Task: estimate the optB88-vdW//rev-vdW-DF2 result for the reaction Ta(N(CH3)2)4(NH2)* + H* → Ta(N(CH3)2)3(NH2)* + HN(CH3)2* on N-terminated ε-TaN(10-11) (remark: this method puts whole depositions too far uphill).
Answer: reaction energy (each species adsorbed separately) -1.47 eV

Task: estimate the rev-vdW-DF2 result for MoO₂Br₂(ad) → MoOBr₂(ad) + O(ad) on β-Mo₂N(001) (Mo/N-terminated) (remark: this method puts whole depositions too far uphill).
Answer: reaction energy (each species adsorbed separately) 1.30 eV

Task: estimate the r2SCAN+rVV10//rev-vdW-DF2 result for the elementary step Ni(CH₂CHCH₂)₂* + H* → Ni(CH₂CHCH₂)* + CH₃CHCH₂* on Ni(111) (remark: this method puts whole depositions too far uphill).
Answer: reaction energy (each species adsorbed separately) 0.20 eV

Task: estimate the RPBE//rev-vdW-DF2 result for the cleavage of the acetylacetonate ligand from adsorbed Al(C₂H₅)₂(acac) on Al/Ir-terminated IrAl(110) (both fragments remaining adsorbed) (acac: acetylacetonate) (remark: this method puts whole depositions too far uphill; a bond is so stretched that an adsorbate may be little more than its pieces).
Answer: reaction energy (each species adsorbed separately) 0.03 eV

Q: What does r2SCAN+rVV10 give for the reaction O-H* + MoCl5 → O-MoCl4* + HCl at a full inhibitor layer of pivalic acid (bound by tBuCOOH + OH* → C5H9O2* + H2O; 3.6 per nm²), less one molecule per cell, on non-crystalline Al₂O₃ with 7.2 surface OH groups per square nanometer (1.11 nm² cell) (remark: not checked against measurements; one patch of a glass that a learned potential made; the slab has a lower form)?
A: The reaction energy (from the separated reactants to the separated products) is 0.18 eV.

Q: What does optB88-vdW//r2SCAN+rVV10 give for the reaction HfCp2Cl2 → Hf(C5H5)2Cl* + Cl* (HfCp2Cl2 = dichlorobis(cyclopentadienyl)hafnium) on amorphous Ta2O5 with 4.7 OH per nm² (1.27 nm² cell) (remark: not checked against measurements; one patch of a glass that a learned potential made; the slab has a lower form)?
A: The reaction energy (from the separated reactants to the adsorbed products) is -1.53 eV.

Task: estimate the RPBE//r2SCAN+rVV10 result for the reaction MoO2Cl2 → MoOCl2* + O* (dissociative adsorption) on W(110) clean surface (1.13 nm² cell) (remark: not checked against measurements).
Answer: reaction energy (from the separated reactants to the product) -2.90 eV

Task: estimate the RPBE//rev-vdW-DF2 result for the reaction Ru(Cp)* → Ru* + (Cp)* on Al-terminated RuAl(100) (remark: this method puts whole depositions too far uphill).
Answer: reaction energy (each species adsorbed separately) 1.42 eV

Task: estimate the RPBE//rev-vdW-DF2 result for the reaction CHCO* → CH* + CO* on Rh(211) (remark: not checked against measurements).
Answer: reaction energy (each species adsorbed separately) -1.05 eV

Q: What does RPBE//rev-vdW-DF2 give for the reaction CH3C(CH2)N* → CH2C(CH2)N* + H* on Si-terminated NiSi2(111) (remark: not checked against measurements)?
A: The reaction energy (each species adsorbed separately) is 0.03 eV.

Task: estimate the RPBE//rev-vdW-DF2 result for the elementary step CH₂CHCH₂* + O* → CH₂CCH₂* + OH* on Cu(111) (remark: not checked against measurements).
Answer: reaction energy (each species adsorbed separately) 0.48 eV

Q: What does r2SCAN+rVV10//rev-vdW-DF2 give for CH₂CH* → CH₂C* + H* on the Si-terminated (101̄1) surface of hexagonal MoSi₂ (remark: not checked against measurements)?
A: The reaction energy (each species adsorbed separately) is -0.03 eV.

Task: estimate the HSE06-D3(BJ)//r2SCAN+rVV10 result for the reaction [C2H5O]* + Hf(NMe2)4 → NMe2* + [C2H5O]Hf(NMe2)3 (Hf(NMe2)4 = tetrakis(dimethylamido)hafnium) at a full inhibitor layer of ethanol (bound by EtOH + OH* → C2H5O* + H2O; 5.6 per nm²) on Cu2O(100) with 5.6 bridging OH per nm² (a model of copper's native oxide) (1.43 nm² cell) (remark: not checked against measurements; in the adsorbed product the ligand only bridges to the surface).
Answer: reaction energy (from the separated reactants to the adsorbed products) 1.34 eV

Q: What does optB88-vdW//rev-vdW-DF2 give for the reaction Mo(N(CH3)2)4* → Mo(N(CH3)2)3* + N(CH3)2* on Mo(110) (remark: this method puts whole depositions too far uphill)?
A: The reaction energy (each species adsorbed separately) is -1.57 eV.

Q: What does rev-vdW-DF2//r2SCAN+rVV10 give for the reaction MoCl5 → MoCl4* + Cl* at a full inhibitor layer of aniline (bound by aniline → C6H6N* + H*; 2.7 per nm²) on adsorbate-free (010) face of NiSi (Miller indices referred to the Pnma cell with b shortest) (1.13 nm² cell) (remark: not checked against measurements; the slab has a lower form)?
A: The reaction energy (from the separated reactants to the adsorbed products) is -2.19 eV.

Q: What does r2SCAN+rVV10//rev-vdW-DF2 give for Hf(NH₃)(ads) → Hf(ads) + NH₃(ads) on HfN(100) with mixed Hf/N termination (remark: this method puts whole depositions too far uphill; the program warned about an electronic state)?
A: The reaction energy (each species adsorbed separately) is 0.08 eV.